Calculated properties

ordered Sc0.6In0.4N (space group Immm), (010) face, 6.9 Å thick | PBE | ionization energy 4.07 eV
AlIn2As2Sb (space group P3m1), (11-20) face, 8.6 Å thick | r²SCAN | ionization energy 5.09 eV
B1 BaTe, (110) face, 19.7 Å thick | PBEsol | ionization energy 3.97 eV [measured: BaTe (cubic, Fm-3m): ionisation energy = 4.8 eV (298 K, photoelectric threshold)]
corundum-type In2O3 (space group R-3c), (0001) surface, 7.4 Å film | PBE | ionization energy 6.62 eV [measured: In2O3 (Ia-3): ionisation energy = 8.15 eV]